Computed values

formula, space group, case, functional, remark, result, experiment
ordered Mg0.5Zn0.5O, R-3m, -, PBE+D3(BJ), -, Voigt–Reuss–Hill shear modulus 84.92 GPa; Hill Young's modulus E_H 215.7 GPa; relative energy vs. the I-42d polymorph -94.42 meV/atom, -
cesium platinum hydride Cs2PtH6, Fm-3m, -, GW (G₀W₀@PBE), -, theoretical min. direct gap 6.138 eV, -
TaMoSe2Te2, P3m1, +2.4% isotropic strain within the (0001) plane, WC, -, DOS near E_F (about ±0.2 eV) 0.518 states/eV per atom, -
Ba2ZrTiO6, P4/mmm, -1.2% uniaxial strain along [100], PET-OMAD-S (machine-learned potential), -, atomic volume 13 A^3/atom, -
TiSi2C3, P3m1, 20 GPa, DFT (PBEsol), -, DOS near E_F (about ±0.2 eV) 0.304 states/eV per atom, -
B-diniobium pentoxide, C2/c, -, DFT (PBEsol), -, theoretical min. direct gap 2.741 eV, "Nb2O5 (orthorhombic, Pbam): band gap = 3.5 eV"
HgZn3S4, P3m1, +2% biaxial strain in the (10-10) plane, MACE-MPA-0 (machine-learned potential), -, atomic volume 22 A^3/atom, -
silver tantalum niobium oxide Ag2TaNbO6, R3, +1% isotropic strain within the (11-20) plane, PET-OMAD-S+D3(BJ) (machine-learned potential), -, strain energy 1.544 meV/atom; average in-plane stress (σ_xx + σ_yy)/2 (tensile > 0) 2.199 GPa, -
C3Si5, R3m, -, DFT (r2SCAN), doubtful: it includes the strain energy of another functional's geometry, formation energy from the elements 0.2 eV per atom, -
Sr2CaF6, Immm, +3.6% biaxial strain in the (001) plane, PBE+D3, -, theoretical bandgap energy 6.7 eV, -
WAlN2, P3m1, -, TPSS, -, theoretical bandgap energy 0.0 eV, -
Ti6ZnSn, P-6m2, -0.5% biaxial strain in the (11-20) plane, PET-OMAD-S (machine-learned potential), -, atomic volume 16 A^3/atom, -